Simulation summary

CsInMoWO$_{8}$ (P3m1, #156) by DFT-PBE (remark: doubtful) => reciprocal of the direction-averaged inverse hole effective mass 3.555 m₀
BaPd2CSe (P4mm) by PET-MAD-S 1.6 (machine-learned potential) => C11 38.91 GPa, C12 103.0 GPa, C13 41.85 GPa, C33 60.40 GPa, C44 15.45 GPa
Fe2CoAu (P4/mmm), -1.5% biaxial strain in the (110) plane by DFT-PBE => average DOS within approximately ±0.2 eV of the Fermi level 0.927 states/eV per atom, Fermi-surface average of v$_{F}$ 2.835 10⁵ m/s, DOS spin polarization near E$_{F}$ -67.55 %, max. atomic spin moment m$_{s}$ 2.696 μB, elastic strain energy 6.195 meV atom⁻¹, ⟨σ$_{∥}$⟩ (tension positive) -5.166 GPa
PdAu$_{5}$Al$_{6}$ (C2/m, #12) by MACE-MPA-0 (machine-learned potential) => softest optical mode frequency at q = 0 (negative if unstable) -78.42 cm-1
InGaO$_{3}$ (R3c, #161), +1.6% uniaxial strain along [11-20] by SevenNet-l3i5 (machine-learned potential) => softest optical mode frequency at q = 0 (negative if unstable) 126.6 cm-1
ScMg$_{2}$TaO$_{6}$ (Pmm2, #25) by DFT (LDA) => average electron effective mass 0.48 m₀
berthierite (FeSb2S4) (Pnma), at 2 GPa by HSEsol => calculated bandgap energy 1.22 eV
Cs2AgSbI6 (P4/mmm), +2.4% biaxial strain in the (100) plane by WC (remark: doubtful) => elastic strain energy 5.630 meV atom⁻¹